Computed values

the gas-phase reaction NbOCl3 → NbOCl2 + Cl; CCSD(T)//PBE0-D3(BJ) (remark: not checked against measurements); reaction enthalpy Δ_rH at T = 298 K: 428.3 kJ/mol
the gas-phase reaction SiH3OCH(CH2N(CH3)2)(CH3) → CH3N(CH2)CH3 + SiH3OCHCH3; CCSD(T)//PBE0-D3(BJ) (remark: not checked against measurements); reaction enthalpy Δ_rH at T = 298 K: 338.2 kJ/mol
gas-phase reaction CuO → Cu + O; RPBE//PBE0-D3(BJ) (remark: not checked against measurements); reaction enthalpy Δ_rH at T = 298 K: 311.7 kJ/mol
protolytic ligand substitution of AlCl3(g) with (CH3)3CNH2(g) that produces Al((CH3)3CNH)Cl2(g) and releases HCl(g); PW6B95-D3(BJ)//ωB97X-D3(BJ); enthalpy change of the reaction at 298 K: 52.9 kJ/mol
the gas-phase reaction RhHCl2 → RhCl + HCl; r2SCAN-D4//PBE0-D3(BJ) (remark: not checked against measurements; a ground state's spin is unsure; spin-orbit coupling is treated only roughly); reaction enthalpy ΔH_r at T = 298 K: 166.7 kJ/mol
gas-phase reaction CH3CH(CH3)CH(CH3)CH3 → CH3C(CH3)C(CH3)CH3 + H2; ωB97M-V//PBE0-D3(BJ) (remark: not checked against measurements); reaction enthalpy Δ_rH at T = 298 K: 117.1 kJ/mol
gas-phase reaction Al(NEt2)3 + NH3 → Al(NH2)(NEt2)2 + HNEt2; CCSD(T)//PBE0-D3(BJ) (remark: not checked against measurements); reaction enthalpy ΔH_r at T = 298 K: -2.6 kJ/mol
vapor-phase conversion of CuCl into CuH(CH3)Cl via CH4 oxidative addition; PW6B95-D3(BJ)//ωB97X-D3(BJ) (remark: the same calculation in ωB97M-V missed its lab check on transition metals' reaction enthalpies; a species has a lower, rearranged form); enthalpy change of the reaction at 298 K: 257.0 kJ/mol
gas-phase reaction iPr-dad → CH3CH(CH3)NCHCHNCHCH3 + CH3, iPr-dad: 1,4-diisopropyl-1,4-diazabutadiene; ωB97M-V//PBE0-D3(BJ); reaction enthalpy Δ_rH at T = 298 K: 293.7 kJ/mol
gas-phase reaction Ta(NEt)(OiPr)3 → Ta(NEt)(OH)(OiPr)2 + propene; r2SCAN-D4//PBE0-D3(BJ) (remark: not checked against measurements); reaction enthalpy ΔH_r at T = 298 K: 76.5 kJ/mol
vapor-phase conversion of HfCl4 to Hf(N(CH3)2)Cl3 by ligand exchange with SiH3N(CH3)2 (byproduct SiH3Cl); ωB97M-V//ωB97X-D3(BJ) (remark: not checked against measurements); enthalpy change of the reaction at 298 K: 22.8 kJ/mol; Gibbs free energy of reaction at 100 °C and 1 bar: 21.8 kJ/mol; Gibbs free energy of reaction at 200 °C and 1 bar: 21.9 kJ/mol; Gibbs free energy of reaction at 300 °C and 1 bar: 22.1 kJ/mol; Gibbs free energy of reaction at 400 °C and 1 bar: 22.4 kJ/mol
gas-phase reaction SiHCl3 + HF → SiHFCl2 + HCl; PBE0-D3(BJ); reaction enthalpy ΔH_r at T = 298 K: -40.9 kJ/mol; reaction entropy ΔS_r (298 K, 1 bar): 10 J/(mol K)
gas-phase reaction SiH3OCH(CH2N(CH3)2)(CH3) → SiH3OCH(CH2NCH3)(CH3) + CH3; optB88-vdW//PBE0-D3(BJ) (remark: not checked against measurements); reaction enthalpy Δ_rH at T = 298 K: 314.1 kJ/mol
gas-phase reaction P(NiPr2)3 → PH(NiPr2)2 + iPrN=CMe2; PBE0-D3(BJ) (remark: not checked against measurements); reaction enthalpy ΔH_r at T = 298 K: 61.8 kJ/mol; reaction entropy ΔS_r (298 K, 1 bar): 243 J/(mol K)
gas-phase reaction MoCl4(NCMe)2 + SiH4 → MoHCl3(NCMe)2 + SiH3Cl, NCMe: acetonitrile; r2SCAN-D4//PBE0-D3(BJ) (remark: not checked against measurements); reaction enthalpy ΔH_r at T = 298 K: 35.3 kJ/mol
gas-phase reaction TaMe5 + NH3 → TaMe4(NH2) + CH4; PBE0-D3(BJ) (remark: not checked against measurements); reaction enthalpy ΔH_r at T = 298 K: -106.9 kJ/mol; reaction entropy ΔS_r (298 K, 1 bar): -5 J/(mol K)
gas-phase reaction Ru(EtCp)(dmpd) → Ru(cyclo[C(CH2)CHCHCHCH])(dmpd) + CH3, dmpd: 2,4-dimethylpentadienyl; rev-vdW-DF2//PBE0-D3(BJ) (remark: not checked against measurements); reaction enthalpy Δ_rH at T = 298 K: 318.4 kJ/mol
gas-phase reaction La(hfac)3 + H2O → La(OH)(hfac)2 + Hhfac, hfac: hexafluoroacetylacetonato; ωB97M-V//PBE0-D3(BJ) (remark: not checked against measurements); reaction enthalpy ΔH_r at T = 298 K: 95.7 kJ/mol; reaction Gibbs energy, Δ_rG, at T = 298 K and p = 1 bar: 80 kJ/mol; reaction Gibbs energy, Δ_rG, at T = 500 K and p = 1 bar: 66 kJ/mol; reaction Gibbs energy, Δ_rG, at T = 700 K and p = 1 bar: 52 kJ/mol
gas-phase reaction MoHCp(CO)3 → MoHCp(CO)2 + CO; ωB97M(2)//PBE0-D3(BJ) (remark: the same calculation in ωB97M-V missed its lab check; a ground state's spin is unsure); reaction enthalpy Δ_rH at T = 298 K: 216.4 kJ/mol
gas-phase reaction cyclo[C(CH3)(SiI3)CHCHCHCH] → MeCp + SiI3; ωB97M(2)//PBE0-D3(BJ) (remark: not checked against measurements); reaction enthalpy Δ_rH at T = 298 K: 279.1 kJ/mol
the gas-phase reaction TiEt4 + NH3 → TiEt3(NH2) + C2H6; CCSD(T)//PBE0-D3(BJ) (remark: not checked against measurements); reaction enthalpy ΔH_r at T = 298 K: -117.9 kJ/mol
gas-phase protolysis Ru(C2H5)Cp(CO)2 + N2H4 → Ru(NH2NH)Cp(CO)2 + C2H6; r2SCAN-D4//ωB97X-D3(BJ) (remark: the same calculation in ωB97M-V missed its lab check on transition metals' reaction enthalpies); enthalpy change of the reaction at 298 K: -8.9 kJ/mol
gas-phase reaction TiCl4 → TiCl3 + Cl; RPBE//PBE0-D3(BJ); reaction enthalpy Δ_rH at T = 298 K: 380.4 kJ/mol
the gas-phase reaction MoH(NMe2)3 → Mo(NMe2)2 + HNMe2; PBE0-D3(BJ) (remark: not checked against measurements; a ground state's spin is unsure); reaction enthalpy ΔH_r at T = 298 K: 170.3 kJ/mol; reaction entropy ΔS_r (298 K, 1 bar): 161 J/(mol K)
gas-phase ligand exchange between MoOF4 and AlI3 to form MoOF3I and AlFI2; PBE0-D3(BJ)//ωB97X-D3(BJ) (remark: not checked against measurements); enthalpy change of the reaction at 298 K: -7.0 kJ/mol
gas-phase reaction Al(Me-amd)Cl2 → AlCl2 + Me-amd, Me-amd: N,N'-dimethylacetamidinate; ωB97M(2)//PBE0-D3(BJ) (remark: not checked against measurements); reaction enthalpy Δ_rH at T = 298 K: 520.6 kJ/mol
gas-phase reaction Mo(CH2CHCH2)Cp(CO)2 → Mo(CH2CHCH2)Cp(CO) + CO; ωB97M-V//PBE0-D3(BJ) (remark: this method missed its lab check; a ground state's spin is unsure); reaction enthalpy Δ_rH at T = 298 K: 185.8 kJ/mol
gas-phase reaction Hf(OMe)4 + HF → HfF(OMe)3 + MeOH; CCSD(T)//PBE0-D3(BJ) (remark: not checked against measurements); reaction enthalpy ΔH_r at T = 298 K: -44.3 kJ/mol
gas-phase reaction AlH2(N(CH3)2) → AlH2 + N(CH3)2; r2SCAN-D4//PBE0-D3(BJ) (remark: not checked against measurements); reaction enthalpy Δ_rH at T = 298 K: 371.0 kJ/mol
the gas-phase reaction cyclo[CH2CH2CH2CH2CH2] → cyclo[CH2CH2CH2CHCH] + H2; ωB97M(2)//PBE0-D3(BJ) (remark: not checked against measurements); reaction enthalpy Δ_rH at T = 298 K: 116.8 kJ/mol
gas-phase reaction AsH2Cl → AsH + HCl; CCSD(T)//PBE0-D3(BJ) (remark: not checked against measurements); reaction enthalpy ΔH_r at T = 298 K: 158.2 kJ/mol
gas-phase reaction cyclo[C(CH2CH3)(SiH3)CHCHCHCH] → cyclo[C(CHCH3)CHCHCHCH] + SiH4; rev-vdW-DF2//PBE0-D3(BJ) (remark: not checked against measurements); reaction enthalpy Δ_rH at T = 298 K: 86.4 kJ/mol